DFT results

With DFT-r2SCAN, we obtain for Na4Ag2AsP [Amm2] a mean Bader basin volume (Na) of 10.3 Å³, a mean Bader basin volume (Ag) of 28.4 Å³, a mean Bader basin volume (As) of 40.6 Å³ and a mean Bader basin volume (P) of 38.1 Å³.
With DFT-r2SCAN, we obtain for Tl$_{3}$Mg$_{2}$ZnF$_{9}$ [P-3m1, trigonal] an electrons per atom (filled shells, F 2p) of 5.7 and a band centre from the valence band top (filled shells, F 2p) of -3.26 eV.
Calculations on C16H12N2O [P-1] with r2SCAN+rVV10 yield a theoretical least direct gap of 3.05 eV.
Calculations on MnIn4 [Im-3m] with DFT-r2SCAN yield a largest spin moment within a sphere of 3.16 μB.
Calculations on the cesium yttrium uranium telluride Cs₄Y₃UTe₈ [R3̄m, No. 166] with r2SCAN+rVV10 yield a site moments (U) of 2.81 μB.
With r2SCAN+rVV10, we obtain for Ba2RuAgN [P4/mmm] a formation energy of -0.39 eV/atom.
Calculations on Y$_{3}$Mg$_{3}$RhAl$_{2}$ [P-62m, hexagonal] with DFT-r2SCAN yield a states at the Fermi level of 0.84 per eV per atom.
With DFT-r2SCAN, we obtain for VNi$_{6}$ [R-3m, rhombohedral] a plasma frequency of 2.78 eV, a rms Fermi velocity of 1.80 ×10⁵ m/s, a resistivity times mean free path of 12.7 ×10⁻¹⁶ Ω m², a lowest plasma frequency of 2.54 eV, a highest plasma frequency of 2.89 eV and a resistivity times mean free path along best axis of 12.4 ×10⁻¹⁶ Ω m².
Calculations on C20H18O [P-1] with DFT-r2SCAN yield a r2SCAN gap without the coupling of 2.51 eV.
With r2SCAN+rVV10 shifted to the HSE06 gap, we obtain for Cs$_{3}$Sm$_{2}$AcTe$_{6}$ [C2/m, monoclinic] a refractive index at long wavelengths of 2.42, an electronic permittivity of 5.84, a refractive index at 589 nm of 2.69, a birefringence at long wavelengths of 0.108, a birefringence at 589 nm of 0.197 and an onset of direct absorption at 1 per μm of 2.69 eV.
Calculations on LaZnSn [P6$_{3}$/mmc, hexagonal] with DFT-r2SCAN yield a states at the Fermi level of 0.65 per eV per atom.
Calculations on HfRh$_{4}$Zn$_{2}$In [P4/mmm, tetragonal] with DFT-r2SCAN yield a plasma frequency of 3.69 eV, a rms Fermi velocity of 6.55 ×10⁵ m/s, a resistivity times mean free path of 26.7 ×10⁻¹⁶ Ω m², a lowest plasma frequency of 3.61 eV, a highest plasma frequency of 3.85 eV and a resistivity times mean free path along best axis of 24.8 ×10⁻¹⁶ Ω m².
With DFT-HSE06, we obtain for MnScSn$_{2}$Te$_{5}$ [Cmc2$_{1}$, orthorhombic] a theoretical band gap of 0.00 eV.
Calculations on Ni$_{9}$InGe$_{2}$ [P4/mmm, tetragonal] with DFT-r2SCAN yield a unscreened plasma energy of free electrons of 2.44 eV, a least unscreened plasma energy over polarisations of 2.11 eV, a lowest plasmon of 17.35 eV, a plasmonic quality −ε1/ε2 at 633 nm of 0.60, a sunlight absorbed by an opaque piece of 33 % and a daylight through a 10 nm film of 22 %.
Calculations on YZnSi [P6$_{3}$/mmc, hexagonal] with DFT-r2SCAN yield an interband ε2 (0.5 eV) of 37, an interband ε2 (0.75 eV) of 20, an interband ε2 (1 eV) of 11, an interband ε2 (1.25 eV) of 9.1, an interband ε2 (1.5 eV) of 14 and an interband ε2 (2 eV) of 19.
With DFT-r2SCAN, we obtain for LiLa(CN$_{2}$)$_{2}$ [P2$_{1}$/m, monoclinic] a distance to the next valence band of 0.12 eV.